Simulation summary

Calculations on Be-doped rock-salt MgO (4 Be replacing Mg in 16 formula units) ((001)-oriented film epitaxially constrained to the NbN lattice, one special quasirandom structure, space group P1) with r2SCAN+rVV10 (remark: not checked against measurements; the rock-salt cell is far from its ideal form) yield a largest magnesium shift from the ideal position of 0.58 Å and a largest oxygen shift from the ideal position of 0.94 Å.